Compound	Space group	System	Method	Remark	Result
4H-SiC	#186	yttrium incorporated on the carbon sublattice, 4H polytype, quasi-cubic (k) C site, charge +3, Y relaxed off the site, like an interstitial beside a vacancy, no free-carrier scattering, 1e20 defects/cm³, averaged over directions	PBEsol (partly with r2SCAN force constants) + T-matrix and Boltzmann transport	the same calculation in r2SCAN missed its lab check on dopants that give free carriers; from a small supercell, whose images affect the defect strongly; sensitive to a small gap between the defect's levels	lattice thermal conductivity at 300 K (with only the defect's mass change) 171 W/(m K)
diamond (C)	-	silicon interstitial, neutral, 2 unpaired electrons, 1e20 defects/cm³	r2SCAN + T-matrix and Boltzmann transport	this method missed its lab check; leaves out scattering by the defect's spin or reorientation	lattice thermal conductivity at 300 K (with only the defect's force-constant change, as if it had no mass) 605 W/(m K)
zinc indium gallium oxide ZnInGaO$_{4}$	#160	nitrogen incorporated on the oxygen sublattice, ordered model, (3 Ga + 1 Zn)-coordinated O site, charge -1, no free-carrier scattering, 1e20 defects/cm³, averaged over directions	PBEsol (partly with r2SCAN force constants) + T-matrix and Boltzmann transport	the same calculation in r2SCAN missed its lab check on dopants that give free carriers; the defect's scattering is probably a little low; the real, disordered material conducts heat much less well	lattice thermal conductivity at 300 K (with only the defect's force-constant change) 22.4 W/(m K)
aluminum nitride AlN	-	indium incorporated on the aluminum sublattice, neutral, 1e20 defects/cm³	r2SCAN + T-matrix and Boltzmann transport	this method missed its lab check	lattice thermal conductivity at 300 K (perpendicular to c) 139 W/(m K); lattice thermal conductivity at 300 K (along c) 140 W/(m K)